Simulation summary

MgLa2N2 in I4/mmm was studied in HSE, where its calculated band gap equals 0.0 eV.